Calculations on a (001) slab of CuAl4 (approximately 12 Å thick, {311} in cubic notation, with magnesium replacing the outermost aluminum) with PBE yield a work function of 3.6 eV.
Calculations on Ru3Pt (111) (Pm-3m) (4.4 Å thick film) with PBE (remark: doubtful: it includes the strain energy of another functional's geometry) yield a surface energy of 2.1 J/m2.
Calculations on the point defect Bi_Nb in a sheet of NbSe2 (x_Bi = 25%) with WC (remark: doubtful) yield a density of states within about 0.4 eV of the Fermi level of 0.527 states/eV per atom.
Calculations on a nanosheet of 1T-PtSSe (2 monolayers) with PBE+D3(BJ) (remark: doubtful) yield an ionization energy of 5.7 eV.
With PBE+D3, we obtain for the point defect v_As[0] in InAs (32-atom supercell, As-rich conditions) a defect formation energy of 2.6 eV.
Calculations on the point defect v_Al[0] (site 2 of 2) in AlF3 (Cmcm) (supercell size: 24 atoms) with PBE yield a mean outward shift of the defect site's first shell of neighbours of -0.032 Å and a largest shift of a host atom of 0.369 Å.
Calculations on Ga2AlSb3 (Imm2) with PET-MAD-S 1.6 (machine-learned potential) yield an energy of formation of -0.2 eV/atom.
With PBEsol, we obtain for a (001) slab of Fe2Co (~12 Å slab cut parallel to the {110} planes of the cubic parent structure) a density of states within about 0.2 eV of the Fermi level of 0.772 states/eV per atom, a spin polarisation near the Fermi level of -56.19 % and a largest spin moment on one atom of 2.765 μB.
With PBE, we obtain for the point defect N_O (6-fold site) in LTO La2CuO4 (x_N = 6.25%) a density of states within about 0.4 eV of the Fermi level of 0.224 states/eV per atom.
With PBEsol, we obtain for Pb3Sn2Se2Te3 (Imm2) a lowest optical phonon at the zone centre (negative if imaginary) of -60.64 cm⁻¹.
Calculations on a nanosheet of PbO (Pmn2_1) (4 monolayers) with MACE-MPA-0+D3(BJ) (machine-learned potential) (remark: doubtful) yield a cleavage energy of 0.6 J/m2.
With LDA, we obtain for HfTa2Si6 (001) (C222) (6.6 Å thick film) a density of states within about 0.2 eV of the Fermi level of 0.879 states/eV per atom.
With r²SCAN, we obtain for the point defect v_W[0] in TaWS4 (P-6m2) (24-atom supercell, elemental reference states) (remark: doubtful: it includes the strain energy of another functional's geometry) a defect formation energy of 6.4 eV.
With revPBE+D3(BJ), we obtain for the (100) surface of HInO2 (Pmn21) (11.7 Å film) an ionization energy of 6.1 eV.
Calculations on NbReSi (10-10) (P-62m) (5.9 Å thick film) with PBEsol yield a surface energy of 3.0 J/m2.
Calculations on a neutral C vacancy in CaCN2 (R-3m) (52-atom cell, from the pure elements) with r2SCAN+rVV10 (remark: doubtful: it includes the strain energy of another functional's geometry) yield a defect formation energy of 3.4 eV.